Formula & Space group & Case & Method & Result & measured \\
\hline
cubic perovskite BaSnO₃ & - & - & RPBE+D3 & Hill shear modulus 86.53 GPa; VRH-averaged elastic modulus E 211.4 GPa; C11 239.5 GPa; C12 69.85 GPa; C44 87.69 GPa; Hill-averaged Poisson ratio 0.221 & shear modulus 99.9 GPa (cubic, ceramic), Young's modulus 244 GPa (ceramic, 298 K, 95% dense), Poisson's ratio 0.22 (ceramic, 298 K, 95% dense, derived from measured E and G) \\
Al1 Co1 Fe2 & P4/mmm, no. 123 & (1 1 0) face, 5.7 Å film & PBE & magnetic moment 1.58 μB/atom & - \\